ZnCuO2 (P4mm, tetragonal), constrained to the ZnSnO2 lattice by LDA (remark: doubtful) => density of electronic states g(E) within roughly 0.2 eV on either side of the Fermi level 0.268 states/eV per atom